Simulation summary

Formula & Space group & Case & Method & Electronic DOS in a window of about ±0.4 eV centered on the Fermi energy [states/eV per atom] \\
\hline
GeLa$_4$Te$_3$ & Cmmm, orthorhombic & Se at the Te position (site 2 of 2), 1/12 substitution & DFT (PBEsol) & 0.465 \\
In6Ga2Te6SeS & P1 & - & DFT-LDA & 0.403 \\
FeNb$_2$V$_3$ & R$\bar{3}$m, rhombohedral & Mo at the Fe position, 1/4 substitution & revTPSS & 0.903 \\
MgNi$_4$Sc & F$\bar{4}$3m, cubic & neutral Mg vacancy, simulation box of 24 atoms & SCAN+rVV10 & 0.822 \\
Pt5GaAs & P4/mmm & Sn substituting for As, 1 in 4 & r2SCAN+D3(BJ)-ATM & 0.283 \\
AgCu$_3$Pt & I4mm, tetragonal & neutral Pt vacancy, simulation box of 45 atoms & r2SCAN+D3(BJ) & 0.336 \\
BiNi$_2$Y$_5$ & Fmmm, orthorhombic & - & DFT (r2SCAN) & 0.939 \\
C$_5$Nb$_4$W$_2$ & C2, monoclinic & vanadium at the W position, doped with 16.7% vanadium & DFT (PBEsol) & 0.396 \\